- the gas-phase dissociative ionization e⁻ + TiCl2(NH2)2 → TiCl2(NH2)⁺ + NH2 + 2 e⁻: CCSD(T)//ωB97X-D3(BJ) (remark: not checked against measurements; some of this molecule's thresholds have a large triples correction) thermochemical threshold E_th(0 K) 11.60 eV
- dissociative electron capture by gaseous InFCl2 to give InCl2 + F⁻: PBE0-D3(BJ)//ωB97X-D3(BJ) (remark: not checked against measurements) thermochemical threshold E_th(0 K) 1.08 eV
- dissociative electron ionisation of an isolated ZrCl3(OCH2CF3) molecule into ZrCl3⁺, neutral OCH2CF3 and 2 outgoing electrons: PBE0-D3(BJ)//ωB97X-D3(BJ) (remark: not checked against measurements) thermochemical threshold E_th(0 K) 12.64 eV
- gas-phase dissociative electron attachment e⁻ + AsCl2(NEtMe) → AsCl2⁻ + NEtMe: PBE0-D3(BJ)//ωB97X-D3(BJ) (remark: not checked against measurements; a ground state's spin is unsure) thermochemical threshold E_th(0 K) 0.79 eV
- the gas-phase ion-pair formation e⁻ + Co(allyl)(CO) → Co(CO)⁺ + allyl⁻ + e⁻: r2SCAN-D4//ωB97X-D3(BJ) (remark: not checked against measurements) thermochemical threshold E_th(0 K) 9.63 eV
- gas-phase dissociative ionization e⁻ + TiCl3(StBu) → TiCl2(StBu)⁺ + Cl + 2 e⁻: ωB97M-V//ωB97X-D3(BJ) (remark: not checked against measurements) thermochemical threshold E_th(0 K) 11.41 eV
- gas-phase dissociative electron attachment e⁻ + MoMe2 → MoMe + CH3⁻: PBE0-D3(BJ)//ωB97X-D3(BJ) (remark: not checked against measurements) thermochemical threshold E_th(0 K) 2.36 eV
- dissociative electron attachment to gas-phase WCl(NH2) yielding W(NH2)⁻ + Cl: B2GP-PLYP-D3(BJ)//ωB97X-D3(BJ) (remark: not checked against measurements; a ground state's spin is unsure) thermochemical threshold E_th(0 K) 4.16 eV
- gas-phase ion-pair formation e⁻ + AlEtCl → AlCl⁻ + C2H5⁺ + e⁻: B2GP-PLYP-D3(BJ)//ωB97X-D3(BJ) (remark: not checked against measurements) thermochemical threshold E_th(0 K) 9.22 eV
- the gas-phase dissociative ionization e⁻ + WO2I → WO2⁺ + I + 2 e⁻: r2SCAN-D4//ωB97X-D3(BJ) (remark: not checked against measurements) thermochemical threshold E_th(0 K) 12.26 eV
- gas-phase dissociative ionization e⁻ + GeMeF3 → GeF3 + CH3⁺ + 2 e⁻: CCSD(T)//ωB97X-D3(BJ) (remark: not checked against measurements) thermochemical threshold E_th(0 K) 13.58 eV
- the gas-phase dissociative ionization e⁻ + BFCl → BF + Cl⁺ + 2 e⁻: CCSD(T)//ωB97X-D3(BJ) (remark: not checked against measurements) thermochemical threshold E_th(0 K) 15.60 eV
- formation of the ZnF⁺/Cl⁻ ion pair in electron collisions with free ZnFCl molecules: PBE0-D3(BJ)//ωB97X-D3(BJ) (remark: not checked against measurements) thermochemical threshold E_th(0 K) 10.29 eV
- the gas-phase dissociative ionization e⁻ + InCl3(thf) → InCl3⁺ + THF + 2 e⁻, thf: tetrahydrofuran: B2GP-PLYP-D3(BJ)//ωB97X-D3(BJ) (remark: not checked against measurements) thermochemical threshold E_th(0 K) 12.24 eV
- gas-phase dissociative electron capture by [GaCl3(thf)] producing a free Cl atom and [GaCl2(thf)]⁻ in the form of a weakly bound ion–molecule complex, thf: tetrahydrofuran: PBE0-D3(BJ)//ωB97X-D3(BJ) (remark: not checked against measurements) thermochemical threshold E_th(0 K) 1.90 eV
- SiH3⁺ + BCl2 + 2e⁻ fragmentation channel of gas-phase B(SiH3)Cl2 under electron impact: B2GP-PLYP-D3(BJ)//ωB97X-D3(BJ) (remark: not checked against measurements) thermochemical threshold E_th(0 K) 11.63 eV
- gas-phase dissociative electron attachment e⁻ + Ta(NtBu)(NH2)2 → Ta(NH2)2⁻ + NtBu: B2GP-PLYP-D3(BJ)//ωB97X-D3(BJ) (remark: not checked against measurements; spin-contaminated) thermochemical threshold E_th(0 K) 6.10 eV
- gas-phase ion-pair formation e⁻ + PtMe2(cod) → PtMe2⁻ + cod⁺ + e⁻, cod: 1,5-cyclooctadiene: r2SCAN-D4//ωB97X-D3(BJ) (remark: not checked against measurements) thermochemical threshold E_th(0 K) 10.02 eV
- gas-phase dissociative ionization e⁻ + PH2(NEt2) → PH(NEt2)⁺ + H + 2 e⁻: r2SCAN-D4//ωB97X-D3(BJ) (remark: not checked against measurements) thermochemical threshold E_th(0 K) 9.53 eV
- gas-phase dissociative electron attachment e⁻ + AlH2(OSiMe3) → AlH(OSiMe3)⁻ + H: ωB97M-V//ωB97X-D3(BJ) (remark: not checked against measurements) thermochemical threshold E_th(0 K) 2.34 eV
- gas-phase dissociative ionization e⁻ + IrCp(SMe2) → IrCp + Me2S⁺ + 2 e⁻: PBE0-D3(BJ)//ωB97X-D3(BJ) (remark: not checked against measurements; a ground state's spin is unsure) thermochemical threshold E_th(0 K) 10.64 eV
- dissociative electron attachment to gas-phase HONO yielding N(OH)⁻ + O, parent molecule: nitrous acid: CCSD(T)//ωB97X-D3(BJ) (remark: not checked against measurements) thermochemical threshold E_th(0 K) 5.59 eV
- the gas-phase ion-pair formation e⁻ + ZrCpMe3 → ZrCpMe2⁺ + CH3⁻ + e⁻: r2SCAN-D4//ωB97X-D3(BJ) (remark: not checked against measurements) thermochemical threshold E_th(0 K) 8.89 eV
- gas-phase reaction e + P(CF3) → P⁺ + CF3 + 2e: ωB97M-V//ωB97X-D3(BJ) (remark: not checked against measurements) thermochemical threshold E_th(0 K) 12.98 eV
- gas-phase dissociative ionization e⁻ + Ru(iPrCp)2 → Ru(iPrCp)⁺ + iPrCp + 2 e⁻: r2SCAN-D4//ωB97X-D3(BJ) (remark: not checked against measurements) thermochemical threshold E_th(0 K) 11.34 eV
- the gas-phase dissociative ionization e⁻ + MoO2Cl → MoO2⁺ + Cl + 2 e⁻: ωB97M-V//ωB97X-D3(BJ) (remark: not checked against measurements) thermochemical threshold E_th(0 K) 13.17 eV
- gas-phase dissociative ionization e⁻ + Si(NEtMe)(OMe)3 → Si(OMe)3⁺ + NEtMe + 2 e⁻: PBE0-D3(BJ)//ωB97X-D3(BJ) (remark: not checked against measurements) thermochemical threshold E_th(0 K) 10.31 eV
- gas-phase DEA channel GaCl(OH) + e⁻ → GaCl⁻ + OH: PBE0-D3(BJ)//ωB97X-D3(BJ) (remark: not checked against measurements) thermochemical threshold E_th(0 K) 1.77 eV
- the gas-phase dissociative electron attachment e⁻ + HfCl2(OH) → HfCl(OH) + Cl⁻: B2GP-PLYP-D3(BJ)//ωB97X-D3(BJ) (remark: not checked against measurements; the spin-orbit correction may lower a closed shell slightly too much) thermochemical threshold E_th(0 K) 1.63 eV
- gas-phase ion-pair formation e⁻ + AlMe3(thf) → AlMe2(thf)⁺ + CH3⁻ + e⁻, thf: tetrahydrofuran: B2GP-PLYP-D3(BJ)//ωB97X-D3(BJ) (remark: not checked against measurements) thermochemical threshold E_th(0 K) 8.07 eV
- gas-phase ion-pair formation e⁻ + GaMe(NH2) → Ga(NH2)⁺ + CH3⁻ + e⁻: CCSD(T)//ωB97X-D3(BJ) (remark: not checked against measurements) thermochemical threshold E_th(0 K) 9.62 eV
- formation of the CrO2F⁺/F⁻ ion pair in electron collisions with free CrO2F2 molecules: r2SCAN-D4//ωB97X-D3(BJ) (remark: not checked against measurements) thermochemical threshold E_th(0 K) 12.22 eV